First-principles data

BeRhLiGe (F-43m) / PBEsol with the coupling to phonons / Sommerfeld coefficient 8.29 mJ/(mol K²)
InBO2 (P21) / r2SCAN+rVV10 / magnetization M 0.00 μB/atom
Ni2CaP2 (I4/mmm) / r2SCAN, from the optical spectrum / free-carrier plasma frequency ω_p 4.69 eV
KH2ClF6 (C2/m) / HSE06 / calculated VBM–CBM gap 5.92 eV
CsSbCl6 (R-3) / r2SCAN+rVV10 / ρ 3.36 g cm⁻³ / decomposition energy (negative if stable) 14 meV/atom / energy of cohesion 2.81 eV/atom
Zr2HfN3 (P-3m1) / anisotropic Eliashberg theory in PBEsol / anisotropic Eliashberg T_c 7.9 K
HgLaNaSe3 (R3m) / r2SCAN+rVV10 / electron density-of-states effective mass 0.17 m₀ / minimum directional electron effective mass 0.13 m₀ / electron effective mass in the heaviest direction 0.36 m₀ / CB to CB+1 separation ΔE at the CBM k-point 2.29 eV / hole DOS mass 1.84 m₀ / smallest principal effective mass of holes 0.78 m₀
Zr3Nb2NiBi3 (P63/mcm) / a learned potential, quasi-harmonic to first order, on a structure that the potential relaxed and DFT didn't / axial thermal expansivity (1/c)(dc/dT) at 300 K from an ML potential 11.3 ×10⁻⁶ K⁻¹
Dy2Ge2O7 (P21/c), temperature: 300 / Boltzmann equation in PET-OMat, on a structure that the potential relaxed and DFT didn't / relative weight of the Wigner coherence term in κ_lat at 300 K (BTE with an ML interatomic potential) 30 % / four-phonon scattering rate normalized to the total rate for heat-carrying phonons at 300 K (BTE with MLP force constants) 11 % / phonon mean free path at 50% cumulative lattice thermal conductivity at 300 K (BTE, machine-learning potential) 6.8 nm
RhLaH3 (Pm-3m) / r2SCAN / ρ 7.49 g cm⁻³ / energy of cohesion 3.90 eV/atom / electronic density of states at the Fermi level N(E_F) 0.335 per eV per atom
Hf7O10F8 (P2/m) / HSE06 / ε_s 17.7
foordite Nb2SnO6 / r2SCAN+rVV10 with independent particles and HSE06's gap / high-frequency dielectric constant ε_∞ in the independent-particle approximation 6.04 / spread in the absorption edge across light polarizations 0.22 eV / photovoltaic efficiency limit for an absorber thickness of 500 nm 10.2 % / linear absorption coefficient at a wavelength of 589 nm 0.00 per μm
GaYS2 (R3m) / the Wannier-Mott model (on r2SCAN's masses and permittivity) (remark: by the Wannier-Mott model) / calculated E_b of the optical-gap exciton 0.12 eV
TiGeO4 (I-4) / G0W0 from r2SCAN (with r2SCAN's spin-orbit coupling added) / calculated minimum direct band gap (G0W0+SOC) 7.66 eV / calculated energy difference between the lowest direct and fundamental quasiparticle gaps (G₀W₀ including spin–orbit coupling) 0.33 eV
AuAgI2 (P-4m2) / HSE06 / calculated min. direct gap 1.51 eV
Al6TiSc (P4/mmm) / PBEsol / ρ 3.29 g cm⁻³ / electronic density of states at the Fermi level N(E_F) 0.36 per eV per atom
CsCl-type CaTl (Pm-3m) / r2SCAN / integrated solar absorptance A_sol of an optically flat surface 26 % / −ε′/ε″ (250 nm) 0.17 / optical reflectance for 250 nm light 38 % / T_vis (daylight, 10 nm thick film) 51 %
Hg2AgAsBr2 (Pna21) / r2SCAN / magnetization M 0.00 μB/atom
InTi2N (P63/mmc) / anisotropic Eliashberg theory in PBEsol / anisotropic Eliashberg T_c 1.3 K; vs measured: superconducting temperature = 7.3 K (Cr2AlC type, polycrystal, resistivity)
PbAs2O6 (P-31m) / HSE06 / calculated VBM–CBM gap 4.03 eV
NO2Cl (P-421m) / optB86b-vdW / magnetization M 0.00 μB/atom
skutterudite Fe4CeP12 / r2SCAN / r2SCAN BTE 4ph share of heat-carrying phonon scattering at T = 300 K 4 %
GaIr6Hf (Fm-3m) / r2SCAN / formation energy from the elements -0.41 eV/atom
Ir3Ca2P (R-3m) / r2SCAN / cell volume per atom 16.9 Å³/atom